Calculated properties

Formula & Symmetry & System & Method & ΔE$_{sub}$ [eV] \\
\hline
pyrite-type PdN$_2$ & Pa-3 & $\mathrm{Sn_{Pd}}$ center, sublattice concentration 1/16 & MACE-MPA-0 (machine-learned potential) & 0.40 \\